According to SOGGA, a neutral Mg-on-Ag antisite defect in intermetallic Ba4MgAg2 [P6_3/mmc] (supercell size: 42 atoms) has an electronic density of states near the Fermi level (within about 0.4 eV) of 0.988 states/eV per atom.
According to WC, a neutral vacant Ag site (6-fold site) in intermetallic LaAg5 [F-43m] (supercell size: 24 atoms) has an electronic density of states near the Fermi level (within about 0.4 eV) of 0.495 states/eV per atom.
At the r2SCAN+D3(BJ) level, Al5InN5P [P3m1] shows an electronic density of states near the Fermi level (within about 0.4 eV) of 0.042 states/eV per atom.
At the HSE12s level, a neutral Au-on-Ag antisite (11-fold site) in Au4Ag7 [P-6m2] (33-atom cell) shows an electronic density of states near the Fermi level (within about 0.4 eV) of 0.235 states/eV per atom.
At the SOGGA level, a P dopant on a C site in CMo4N4Ta [P3m1] (1/4 substitution) shows an electronic density of states near the Fermi level (within about 0.4 eV) of 0.425 states/eV per atom.
At the TPSS level, TaVB2 (tantalum vanadium boride) [Pm] shows an electronic density of states near the Fermi level (within about 0.4 eV) of 0.282 states/eV per atom.
At the r2SCAN+D3(BJ)-ATM level, Mo3Al2C [P4132] shows an electronic density of states near the Fermi level (within about 0.4 eV) of 0.621 states/eV per atom.
According to DFT-HSE06, Cd substituting for B (next to 4 N) in B5N4As [Imm2] (1 in 25) has an electronic density of states near the Fermi level (within about 0.4 eV) of 0.031 states/eV per atom.
According to r2SCAN+SOC, a neutral vacant Y site (13-fold site) in intermetallic Y5Ru4Ga [P4/mmm] (supercell size: 40 atoms) has an electronic density of states near the Fermi level (within about 0.4 eV) of 0.678 states/eV per atom.
According to r2SCAN+SOC, intermetallic Ba5InGa2 [Fmmm] has an electronic density of states near the Fermi level (within about 0.4 eV) of 1.024 states/eV per atom.
According to DFT-r2SCAN, a neutral Ag-on-Ca antisite defect in intermetallic CaAg2 [Imma] (supercell size: 24 atoms) has an electronic density of states near the Fermi level (within about 0.4 eV) of 0.363 states/eV per atom.
According to DFT-r2SCAN, Ba2AuSi (barium gold silicide) [R3m] has an electronic density of states near the Fermi level (within about 0.4 eV) of 0.621 states/eV per atom.
According to DFT-PBEsol, AlIn4Mg2Sn4Zn [I222] has an electronic density of states near the Fermi level (within about 0.4 eV) of 0.370 states/eV per atom, a highest zone-center phonon frequency of the computed cell of 236.1 1/cm and a MgIn2ZnSn2–MgIn2AlSn2 mixing energy (Ibam endmembers as reference) of 1.228 meV atom⁻¹.
At the DFT-PBEsol level, intermetallic Y3RuAu2 [P4/mmm] shows an electronic density of states near the Fermi level (within about 0.4 eV) of 0.628 states/eV per atom.
At the AM05 level, Y2ScTe2 [P4/mbm] shows an electronic density of states near the Fermi level (within about 0.4 eV) of 0.992 states/eV per atom.
At the DFT-PBEsol level, intermetallic SrPd2Zn [C2/m] shows an electronic density of states near the Fermi level (within about 0.4 eV) of 0.342 states/eV per atom.
According to rSCAN, SnGe3 (tin germanide) [Cmcm] has an electronic density of states near the Fermi level (within about 0.4 eV) of 0.041 states/eV per atom.
According to mBEEF, a neutral vacant Nb site (14-fold site) in TiNb2As (titanium niobium arsenide) [P1] (supercell size: 32 atoms) has an electronic density of states near the Fermi level (within about 0.4 eV) of 0.830 states/eV per atom.
According to DFT (LDA), YAu2Si2 [I4/mmm] has an electronic density of states near the Fermi level (within about 0.4 eV) of 0.255 states/eV per atom.
According to DFT-PBEsol, a Mo dopant on a Pt site in A15 Nb3Pt (1/8 substitution) has an electronic density of states near the Fermi level (within about 0.4 eV) of 0.980 states/eV per atom.
At the DFT-r2SCAN level, a Bi dopant on a Si site in gamma-Nb5Si3 (doped with 16.7% bismuth) (remark: doubtful: the average over energy may be far from the value at the Fermi level itself, and can even change the other way) shows an electronic density of states near the Fermi level (within about 0.4 eV) of 0.534 states/eV per atom.
At the DFT-r2SCAN level, Si substituting for Rh in WRh3 [P63/mmc] (1 in 18) shows an electronic density of states near the Fermi level (within about 0.4 eV) of 0.683 states/eV per atom.
At the DFT-HSE06 level, a neutral vacant Si site (site 6 of 8) in Pt5Ni3Si8 (platinum nickel silicide) [Pm] (supercell size: 32 atoms) shows an electronic density of states near the Fermi level (within about 0.4 eV) of 0.201 states/eV per atom.
At the vdW-DF3-opt2 level, a neutral vacant Se site (site 4 of 4) in Pt5Se8Te2 [P-3m1] (supercell size: 45 atoms) shows an electronic density of states near the Fermi level (within about 0.4 eV) of 0.343 states/eV per atom.